DFT results

Formula; Space group; System; Method; Remark; Ionization potential [eV]
tetragonal NaBGeO4(1 0 0) surface; I-4, tetragonal; 12.1 Å thin film; LAK; -; 6.74
Pb4CdS3Se2; I4mm; (100) surface, 4.2 Å film; HSE06; -; 5.50
trigonal YbZn2As2(11-20) surface; P-3m1, trigonal; 4.1 Å thin film; PBEsol; -; 3.75
rhombohedral Pb4GeTe5(11-20) surface; R-3m, rhombohedral; 4.5 Å thin film; r²SCAN; -; 4.82
tetragonal Si7C(1 0 0) surface; I-42m, tetragonal; 10.3 Å thin film; HISS; -; 5.16
monoclinic Ge2Sb2SeTe4(0 1 0) surface; Cm, monoclinic; 5.9 Å thin film; LDA; -; 4.74
Pb3SnS4; R-3m; (10-10) surface, 6.0 Å film; TM; -; 4.27
Pt3Sn2SeS9; Cm; sheet, 2 layers; r2SCAN+D3(BJ); doubtful; 6.13